First-principles data

crystal & symmetry & theory & onset of direct absorption at 1 per μm [eV] & computed onset above band gap [eV] & onset of direct absorption at 10 per μm [eV] & direct absorption at 589 nm [per μm] & efficiency of an ideal solar cell 0.5 μm thick by direct absorption [%] \\
\hline
C$_4$H$_6$CuN$_6$Na$_2$O$_4$ & P2/c & r2SCAN+rVV10 shifted to the HSE06 gap & 3.06 & 0.01 & 3.06 & 0.00 & 2.2 \\